zirconium-doped, cation-deficient Al₀.₇₅Sc₀.₂₅N, hexagonal BN-like polymorph with planarity enforced, 6.25% dopant and 2.08% compensating vacancies on cation sites, clamped to the wurtzite phase's (0001) plane at +3% biaxial strain, one quasi-random Al32Sc12Zr3N48 cell by HSE06 on r2SCAN+rVV10 geometries (remark: not checked against measurements) -> energy relative to the wz film 60.3 meV per formula unit
a-Ga-Zn-O (cation ratio Ga:Zn = 1:1), O atom (bonded to 1 Ga and 3 Zn; to 1 Ga and 2 Zn without the defect; 2.70 Å from the defect) at interstitial H (charge -1; as H on metal; nearest metals Zn at 1.6 Å, Zn at 1.8 Å, Ga at 2.9 Å, Zn at 3.2 Å and Zn at 3.3 Å) by r2SCAN meta-GGA (remark: such values missed their lab check; a learned potential made the glass; usually not the lowest form at this charge) -> ¹⁷O C_Q 2.88 MHz, quadrupolar asymmetry parameter η_Q 0.72
rhodium (Rh) (Fm3̄m, #225), substitutional Pt (Rh site) at the 1/2⟨110⟩ dislocation of edge character, Burgers vector 1/2⟨110⟩, line along ⟨112⟩, glide plane (111), one defect per 9.3 Å of line by DFT (PBEsol) -> nearest-neighbor distance of Pt in the bulk 2.69 Å, q_Löwdin(Pt), bulk 0.30 e
an NbOI2-type monolayer of NbOFCl (F above, Cl below), relaxed from a polar start by DFT-LDA (remark: not checked against measurements; it has no polar well) -> calculated band gap 0.3 eV
wurtzite gallium nitride (P6₃mc, #186), Fe–Li defect pair (Fe_Ga–Liᵢ), charge +1, spin 5/2, about Cs symmetry, nucleus: N with 3 Ga at 1.94 to 1.95 Å and 1 Fe at 1.96 Å, 1.96 Å from the atom with the most spin, mean of 2 alike by HSE06 hybrid DFT -> principal component of A(¹⁴N) with the smallest absolute value 3.76 MHz, nitrogen-14 hyperfine interaction tensor eigenvalue with the middle absolute value 3.92 MHz, A(¹⁴N) principal value (largest in magnitude) 6.88 MHz, core-polarization correction to the ¹⁴N Fermi-contact hyperfine coupling -1.57 MHz
the reaction Ru(hfac)2(CO)2* → Ru(hfac)2(CO)* + CO* on Ru(0001) precovered with 3.8 CO per nm², 1.59 nm² cell, hfac: hexafluoroacetylacetonate by RPBE//rev-vdW-DF2 -> transition-state destabilization relative to the clean surface, both energies referenced to the gas (positive = less stable) 1.16 eV
pristine Ti(0001), ordered monolayer of the amine C12H27N (R-NH2 → RNH2*, R = dodecyl) by optB88-vdW on rev-vdW-DF2 geometries (remark: this kind of calculation missed its lab check; r2SCAN+rVV10's magnetism here may be an artefact; at one density or more, without spin, though the layer may be magnetic) -> surface coverage that minimizes the energy per molecule (out of 3.85, 4.49 and 5.39) 3.85 molecules/nm²
α-quartz SiO2(10-10) with 7.6 vicinal silanols per nm², after adsorbing 4.6 HCl per nm², reaction HCl(g) → HCl(surface, split or whole), 1.31 nm² cell by rev-vdW-DF2//r2SCAN+rVV10 (remark: not checked against measurements) -> mean reaction energy between zero coverage and this coverage -0.40 eV, mean differential reaction energy over the coverage step from 3.1 per nm² to this coverage -0.40 eV
pristine W(110), O atom (in C11H10Co2O5; bonded to C, and to 2 W of the surface) of the adsorbed product of the step CCTBA → CO* + C11H10Co2O5* (CCTBA dissociates at its Co-C bond), coverage 0.88 per nm² by PBEsol ΔSCF on r2SCAN+rVV10 geometries (remark: not checked against measurements; the product may have lower forms) -> ΔE_B(O 1s) + Φ(adsorbate-free surface), relative to gaseous Co2(CO)6(HC≡CtBu), O bonded to C -2.99 eV
atomic O adsorbed on Mo(110) precovered with 2.3 (EtCp) per nm², 1.75 nm² cell by rev-vdW-DF2 (remark: this method missed its lab check on clean surfaces) -> E_f (vs. H₂O(g), H₂(g)) -1.84 eV
Al_1 on Re(0001) by RPBE (remark: the same calculation in r2SCAN+rVV10 missed its lab check on barriers) -> adatom migration barrier for hopping in the most favourable direction 0.215 eV
amorphous In-Ga-Zn oxide (In:Ga:Zn = 3:2:1), In atom (bonded to 5 O at 2.10 to 2.31 Å), defect-free, quenched sample 5 by LAK on r2SCAN geometries (remark: such values missed their lab check, which had only other elements; a learned potential made the glass) -> ¹¹⁵In C_Q -167 MHz
amorphous In-Ga-Zn-O (In:Ga:Zn = 2:1:2), O atom (bonded to 2 In and 1 Zn; 3.57 Å from the defect) at interstitial H (charge -1; as a hydroxyl; nearest metals Zn at 2.6 Å, In at 2.6 Å, In at 2.9 Å, In at 2.9 Å and In at 3.0 Å) by HSE06 on r2SCAN geometries (remark: such values missed their lab check; a learned potential made the glass; it may ionize in a larger cell; metals trap two of the electrons, and in HSE06 such forms are almost never as stable as charge +1) -> ¹⁷O C_Q 4.73 MHz
A-lanthanum oxide, Ge–Ge defect pair (GeLa–GeLa), in its lowest form at each charge by HSE06 hybrid DFT (remark: the pair may not be bound; not checked against measurements) -> formation enthalpy change ΔH_f of the defect (q = +2, E_F = E_VBM) at -1.5% hydrostatic volumetric strain -29 meV, formation enthalpy change ΔH_f of the defect (q = +2, E_F = E_VBM) at +1.5% hydrostatic volumetric strain -4 meV, formation enthalpy change of the defect in charge state +2 with -2% equibiaxial strain in the (001) plane, Fermi energy at the valence-band edge -704 meV, formation enthalpy change of the defect in charge state +2 with +2% equibiaxial strain in the (001) plane, Fermi energy at the valence-band edge 610 meV, ΔE_form (-1% strain, uniaxial stress ∥ [100], q = +2, E_F at VBM, most stable orientation) -92 meV, ΔE_form (+1% strain, uniaxial stress ∥ [100], q = +2, E_F at VBM, most stable orientation) -116 meV
ordered Sc₀.₁₂₅Al₀.₈₇₅N (Cm, #8), Pt on the Al site (PtAl), an ordered alloy, on the 2a site with 4 N neighbours at a mean 1.91 Å by r2SCAN meta-GGA (remark: this charge state isn't settled) -> nearest-neighbour distance d_NN of Pt (neighbour: N), charge +1 2.04 Å, platinum displacement from the lattice site in the +1 charge state 0.39 Å, nearest-neighbour distance d_NN of Pt (neighbour: N), charge -1 2.12 Å, platinum displacement from the lattice site in the -1 charge state 0.35 Å
a single Mg adatom on bare InAs(110) by r2SCAN+rVV10 (remark: this method missed its lab check on metal adatoms; one such structure, met by chance) -> adsorption energy from the isolated gas-phase atom, surface-incorporated or rearranged configuration -1.959 eV
gas-phase dissociation VCpF⁺ → VCp⁺ + F by ωB97M-V//ωB97X-D3(BJ) (remark: not checked against measurements) -> ΔE_diss(0 K) 4.97 eV
amorphous In-Ga-Zn-O (In:Ga:Zn = 2:3:1), O atom (bonded to 1 In, 1 Ga and 2 Zn; 3.28 Å from the defect) at interstitial H (charge -1; as H on metal; nearest metals Zn at 1.6 Å, Zn at 1.8 Å, In at 2.6 Å, Ga at 3.1 Å and Ga at 3.4 Å) by r2SCAN meta-GGA (remark: not checked against measurements; a learned potential made the glass; usually not the lowest form at this charge; includes a lasting rearrangement of the glass; without the cell's charged background, about 0.2 eV higher per unit of positive charge; with the core hole its sign may differ) -> initial-state ΔBE(O 1s) vs. the O mean in the defect-free film 0.16 eV, initial-state O 1s core-level binding energy shift relative to the same atom in the defect-free structure -0.06 eV
ZrSiO4 (I41/amd), Al on Si's site next to F on O's site, charge -1, spin 1/2, about Cs symmetry, nucleus: O with 1 Si at 1.61 Å and 2 Zr at 2.16 to 2.19 Å, 2.16 Å from the atom with the most spin by r2SCAN on HSE06 geometries (remark: in a test radical the isotropic part was over 25% off the all-electron value) -> isotropic hyperfine parameter a for ¹⁷O 2.46 MHz, axial component of the ¹⁷O hyperfine tensor, (A∥ − A_iso)/2 -1.42 MHz
Si(111) (top Si atoms each bonded to one OH) after replacing 5.2 OH/nm² with F, removal of one surface atom as SiF4(g), 1.15 nm² cell by rev-vdW-DF2//r2SCAN+rVV10 (remark: not checked against measurements; an upper bound) -> energy required for removal at the least strongly held site found, any ligands being taken from the surface 4.64 eV
monoclinic zirconia (P2₁/c, #14), C–Y defect pair (CO–YZr), charge +3, at a 3-fold site of O, C1 symmetry, local vibrational mode: the 3rd highest of 3 by r2SCAN meta-GGA (remark: its lab check passed, but had no case like this) -> ¹²C→¹³C isotope shift of the harmonic frequency for the defect's C atom -4.7 cm^-1
TiN(111) surface with every next-layer N site occupied by NH, reaction N-H* + MgCp2 → N-Mg(C5H5)* + CpH (first ligand exchange), 0.93 nm² cell by r2SCAN+rVV10 (remark: this method missed its lab check on barriers) -> E_a from an intermediate 0.68 eV, E_TS − E(separated reactants) 0.09 eV, reverse barrier height with respect to the products in their adsorbed state 1.26 eV, overall activation energy, largest rise from any state to a later one, with desorption included 0.68 eV
wurtzite GaN co-doped with Zn (8.33% of cation sites) and Ge (8.33% of cation sites), stress-free, one quasi-random Ga40Zn4Ge4N48 cell, lowest unconstrained path found for polarization reversal in 48 formula units by r2SCAN meta-GGA (remark: not checked against measurements) -> transition-state energy for polarization switching, relative to the initial polar state 107.9 meV per formula unit
monoclinic gallium oxide, C–Zn defect pair (CO–ZnGa), charge 0, spin 1/2, on the Ga site with 4 O at a mean 1.84 Å and the O site with 3 Ga at a mean 1.87 Å, about C1 symmetry, nucleus: Ga with 4 O at 1.80 to 2.00 Å, 2.8 Å from the atom with the most spin by PBEsol on HSE06 geometries (remark: the isotropic part lacks core polarization) -> A_iso(⁶⁹Ga) 103 MHz, Ga-69 dipolar hyperfine constant A_dip (A∥ = A_iso + 2A_dip) 7.23 MHz